Computed values

Within RPBE on rescaled r²SCAN geometries, one nitrogen atom introduced into the amorphous Ru<sub>70</sub>Ta<sub>30</sub> structure (in one cell, at the most stable site, with nearby atoms Ru 2.03, Ta 2.06, Ta 2.07, Ta 2.17, Ru 2.24 Å away, without zero-point energy) (remark: not checked against measurements; a learned potential made the glass) is found to have a solution energy E<sub>sol</sub> at the lowest-energy site (per atom, referenced to N<sub>2</sub> gas) of -0.94 eV.

one argon atom introduced into the amorphous Ru<sub>50</sub>Ta<sub>50</sub> structure (in one cell, at the most stable site, with nearby atoms Ta 2.55, Ru 2.63, Ta 2.64, Ta 2.76, Ru 2.89, Ta 2.90, Ta 3.24 Å away, without zero-point energy) was studied in PBEsol on rescaled r²SCAN geometries (remark: not checked against measurements; a most stable site has a host atom moved to another place, and a lower one may have been missed; a learned potential made the glass), where its dissolution energy at the most stable site per atom, from Ar gas equals 6.07 eV.

one helium atom introduced into the amorphous TaN structure (in one cell, at the most stable site, with nearby atoms N 2.38, N 2.52, N 2.53, N 2.58, Ta 2.64, N 2.67, N 2.70, Ta 2.77, Ta 2.87, Ta 3.02, Ta 3.12, Ta 3.12, Ta 3.18, Ta 3.35, Ta 3.36 Å away, without zero-point energy) was studied in RPBE on rescaled r²SCAN geometries (remark: not checked against measurements; a learned potential made the glass), where its dissolution energy at the most stable site per atom, from He gas equals 0.82 eV.

Within PBEsol on rescaled r²SCAN geometries, one sulfur atom introduced into the amorphous Ti<sub>37</sub>Al<sub>27</sub>C<sub>36</sub> structure (in one cell, at the most stable site, with nearby atoms Al 2.32, Ti 2.34, Ti 2.40, Ti 2.52, Ti 2.59 Å away, without zero-point energy) (remark: not checked against measurements; a site's energy may be too low, if the glass itself settled; a cell of the glass isn't fully settled; a most stable site has a host atom moved to another place, and a lower one may have been missed; a learned potential made the glass) is found to have a solution energy per atom at the energetically most favourable site, relative to spin-triplet S<sub>2</sub>(g) of -3.08 eV.

one hydrogen atom introduced into the amorphous Ta<sub>50</sub>Si<sub>20</sub>N<sub>30</sub> structure (in one cell, at the most stable site, with nearby atoms Ta 1.91, Ta 1.97, Ta 2.00, Ta 2.05 Å away, without zero-point energy) was studied in RPBE on rescaled r²SCAN geometries (remark: not checked against measurements; a learned potential made the glass), where its solution energy E<sub>sol</sub> at the lowest-energy site (per atom, referenced to H<sub>2</sub> gas) equals 0.04 eV.

Within PBEsol on rescaled r²SCAN geometries, an extra Ar atom in amorphous WN (in one cell, at the most stable site, with nearby atoms W 2.54, N 2.59, N 2.62, N 2.64, N 2.68, W 2.90, W 2.92, W 3.15, W 3.19 Å away, without zero-point energy) (remark: not checked against measurements; a most stable site has a host atom moved to another place, and a lower one may have been missed; a learned potential made the glass) is found to have a dissolution energy at the most stable site per atom, from Ar gas of 4.30 eV.

Within PBEsol on rescaled r²SCAN geometries, one oxygen atom introduced into the amorphous TiB<sub>2</sub> structure (mean over cells, without zero-point energy) (remark: not checked against measurements; the glass itself settled at a site, which makes this unsure; a most stable site has a host atom moved to another place, and a lower one may have been missed; a learned potential made the glass) is found to have a solution energy per atom at the energetically most favourable site, relative to spin-triplet O<sub>2</sub>(g) of -3.69 eV.

Within RPBE on rescaled r²SCAN geometries, one hydrogen atom introduced into the amorphous W<sub>2</sub>C structure (in one cell, at the most stable site, with nearby atoms W 1.86, W 1.86, W 1.89 Å away, without zero-point energy) (remark: not checked against measurements; a learned potential made the glass) is found to have a solution energy E<sub>sol</sub> at the lowest-energy site (per atom, referenced to H<sub>2</sub> gas) of -0.08 eV.

one sulfur atom introduced into the amorphous TaN structure (mean over cells, without zero-point energy) was studied in RPBE on rescaled r²SCAN geometries (remark: not checked against measurements; the glass itself settled at a site, which makes this unsure; a most stable site has a host atom moved to another place, and a lower one may have been missed; a cell of the glass isn't fully settled; a learned potential made the glass), where its solution energy per atom at the energetically most favourable site, relative to spin-triplet S<sub>2</sub>(g) equals -1.33 eV.

Within RPBE on rescaled r²SCAN geometries, one nitrogen atom introduced into the amorphous TiSi structure (in one cell, at the most stable site, with nearby atoms Si 1.86, Ti 2.00, Ti 2.09, Ti 2.14, Ti 2.17, Ti 2.45 Å away, without zero-point energy) (remark: not checked against measurements; a learned potential made the glass) is found to have a solution energy E<sub>sol</sub> at the lowest-energy site (per atom, referenced to N<sub>2</sub> gas) of -1.42 eV.

one oxygen atom introduced into the amorphous Hf<sub>41</sub>Si<sub>11</sub>N<sub>48</sub> structure (in one cell, at the most stable site, with nearby atoms Hf 2.13, Hf 2.18, Hf 2.21, Hf 2.34, Hf 2.35 Å away, without zero-point energy) was studied in PBEsol on rescaled r²SCAN geometries (remark: not checked against measurements; a learned potential made the glass), where its solution energy per atom at the energetically most favourable site, relative to spin-triplet O<sub>2</sub>(g) equals -4.17 eV.

Within RPBE on rescaled r²SCAN geometries, one bromine atom introduced into the amorphous Ti<sub>37</sub>Al<sub>27</sub>C<sub>36</sub> structure (mean over cells, without zero-point energy) (remark: not checked against measurements; a most stable site has a host atom moved to another place, and a lower one may have been missed; a site's energy may be too low, if the glass itself settled; the glass itself settled at a site, which makes this unsure; a learned potential made the glass) is found to have a solution energy E<sub>sol</sub> at the lowest-energy site (per atom, referenced to Br<sub>2</sub> gas) of 0.34 eV.

one carbon atom introduced into the amorphous Ti<sub>35</sub>Al<sub>15</sub>N<sub>50</sub> structure (in one cell, at the most stable site, with nearby atoms Ti 1.95, Al 1.97, Ti 2.08, Ti 2.22, Ti 2.32, Ti 2.48 Å away, without zero-point energy) was studied in RPBE on rescaled r²SCAN geometries (remark: not checked against measurements; the glass itself settled at a site, which makes this unsure; a learned potential made the glass), where its lowest-energy-site solution energy per atom vs. diamond equals -0.53 eV.

Within PBEsol on rescaled r²SCAN geometries, one oxygen atom introduced into the amorphous W<sub>50</sub>Si<sub>20</sub>N<sub>30</sub> structure (in one cell, at the most stable site, with nearby atoms W 2.04, W 2.05, W 2.07, W 2.18 Å away, without zero-point energy) (remark: not checked against measurements; a learned potential made the glass) is found to have a solution energy per atom at the energetically most favourable site, relative to spin-triplet O<sub>2</sub>(g) of -3.64 eV.

Within r²SCAN, one fluorine atom introduced into the amorphous TaC structure (in one cell, at the most stable site, with nearby atoms Ta 2.08, Ta 2.34, Ta 2.40 Å away, without zero-point energy) (remark: not checked against measurements; a site's energy may be too low, if the glass itself settled; a most stable site has a host atom moved to another place, and a lower one may have been missed; a learned potential made the glass) is found to have a solution energy E<sub>sol</sub> at the lowest-energy site (per atom, referenced to F<sub>2</sub> gas) of -3.82 eV.

one bromine atom introduced into the amorphous TiSi structure (in one cell, at the most stable site, with nearby atoms Ti 2.56, Ti 2.58, Ti 2.61, Ti 2.62, Ti 2.77, Ti 2.83 Å away, without zero-point energy) was studied in PBEsol on rescaled r²SCAN geometries (remark: not checked against measurements; a site's energy may be too low, if the glass itself settled; a most stable site has a host atom moved to another place, and a lower one may have been missed; a learned potential made the glass), where its solution energy E<sub>sol</sub> at the lowest-energy site (per atom, referenced to Br<sub>2</sub> gas) equals 0.16 eV.

Within RPBE on rescaled r²SCAN geometries, one fluorine atom introduced into the amorphous Ta<sub>50</sub>Si<sub>20</sub>N<sub>30</sub> structure (in one cell, at the most stable site, with nearby atoms Ta 2.14, Ta 2.17, Ta 2.20 Å away, without zero-point energy) (remark: not checked against measurements; the glass itself settled at a site, which makes this unsure; a most stable site has a host atom moved to another place, and a lower one may have been missed; a learned potential made the glass) is found to have a solution energy E<sub>sol</sub> at the lowest-energy site (per atom, referenced to F<sub>2</sub> gas) of -2.69 eV.

Within r²SCAN, one carbon atom introduced into the amorphous W<sub>2</sub>N structure (in one cell, at the most stable site, with nearby atoms W 2.11, W 2.14, W 2.15, W 2.21, W 2.21, W 2.21 Å away, without zero-point energy) (remark: not checked against measurements; the glass itself settled at a site, which makes this unsure; a most stable site has a host atom moved to another place, and a lower one may have been missed; a learned potential made the glass) is found to have a lowest-energy-site solution energy per atom vs. diamond of -0.86 eV.

Within r²SCAN, an extra F atom in amorphous Al60Ti40 (in one cell, at the most stable site, with nearby atoms Ti 2.05, Ti 2.05, Ti 2.11, Ti 2.14 Å away, without zero-point energy) (remark: not checked against measurements; a learned potential made the glass) is found to have a solution energy E<sub>sol</sub> at the lowest-energy site (per atom, referenced to F<sub>2</sub> gas) of -3.70 eV.

an extra C atom in amorphous TaN (in one cell, at the most stable site, with nearby atoms Ta 2.10, Ta 2.10, Ta 2.11, Ta 2.28, Ta 2.34, Ta 2.39 Å away, without zero-point energy) was studied in RPBE on rescaled r²SCAN geometries (remark: not checked against measurements; the glass itself settled at a site, which makes this unsure; a most stable site has a host atom moved to another place, and a lower one may have been missed; a learned potential made the glass), where its lowest-energy-site solution energy per atom vs. diamond equals -1.09 eV.

Within PBEsol on rescaled r²SCAN geometries, an extra O atom in amorphous WN (mean over cells, without zero-point energy) (remark: not checked against measurements; a most stable site has a host atom moved to another place, and a lower one may have been missed; the glass itself settled at a site, which makes this unsure; a learned potential made the glass) is found to have a solution energy per atom at the energetically most favourable site, relative to spin-triplet O<sub>2</sub>(g) of -2.77 eV.

Within RPBE on rescaled r²SCAN geometries, one helium atom introduced into the amorphous Ti<sub>37</sub>Al<sub>27</sub>C<sub>36</sub> structure (in one cell, at the most stable site, with nearby atoms Ti 1.87, Al 2.41, Al 2.48 Å away, without zero-point energy) (remark: not checked against measurements; a learned potential made the glass) is found to have a dissolution energy at the most stable site per atom, from He gas of 1.72 eV.

one fluorine atom introduced into the amorphous Ti<sub>35</sub>Si<sub>22</sub>N<sub>43</sub> structure (in one cell, at the most stable site, with nearby atoms Si 1.70, Ti 2.28, Ti 2.61, Ti 2.67 Å away, without zero-point energy) was studied in RPBE on rescaled r²SCAN geometries (remark: not checked against measurements; a site's energy may be too low, if the glass itself settled; a most stable site has a host atom moved to another place, and a lower one may have been missed; a learned potential made the glass), where its solution energy E<sub>sol</sub> at the lowest-energy site (per atom, referenced to F<sub>2</sub> gas) equals -4.18 eV.

Within r²SCAN, one bromine atom introduced into the amorphous Ti<sub>42</sub>Si<sub>8</sub>N<sub>50</sub> structure (in one cell, at the most stable site, with nearby atoms Ti 2.50, Ti 2.60, Ti 2.71, Ti 2.84, Ti 3.12 Å away, without zero-point energy) (remark: not checked against measurements; a site's energy may be too low, if the glass itself settled; a most stable site has a host atom moved to another place, and a lower one may have been missed; a learned potential made the glass) is found to have a solution energy E<sub>sol</sub> at the lowest-energy site (per atom, referenced to Br<sub>2</sub> gas) of -1.35 eV.

Within PBEsol on rescaled r²SCAN geometries, one carbon atom introduced into the amorphous W<sub>2</sub>C structure (in one cell, at the most stable site, with nearby atoms W 2.05, W 2.06, W 2.08, W 2.08, W 2.10 Å away, without zero-point energy) (remark: not checked against measurements; a learned potential made the glass) is found to have a lowest-energy-site solution energy per atom vs. diamond of -0.23 eV.